quartz-type GeO2, vacancy-H pair (Vac(Ge)–H(i)), charge 0, spin 1/2, about C1 symmetry, nucleus: Ge with 4 O at 1.73 to 1.78 Å, 1.78 Å from the atom with the most spin | PBEsol on HSE06 geometries (remark: the isotropic part lacks core polarization) | ⁷³Ge isotropic HF parameter a 23.9 MHz | ⁷³Ge anisotropic hf coupling A_aniso (A∥ = A_iso + 2A_aniso) 0.29 MHz